When a shorted capacitor of polar (Pca21) Hf0.5Zr0.5O2 (001) between Mo(110) electrodes (8 cation planes thick, ordered alloy, bcc Mo strained to fit the film, abrupt single-domain model, polarization counted from cubic fluorite, polarized from bottom to top, with one added O atom between cation planes 2 and 3 from the bottom, one per 79 Å², neutral cell) is calculated with r2SCAN+rVV10 (remark: not checked against measurements), the formation energy of the added O (relative to O2 at 0 K, uncorrected) is 1.34 eV, the number of electrons that the defect gives the bottom electrode's own atoms (Bader) is -0.16, the number of electrons that the defect gives the top electrode's own atoms (Bader) is 0.01 and the Bader charge of the added O is -0.74 e.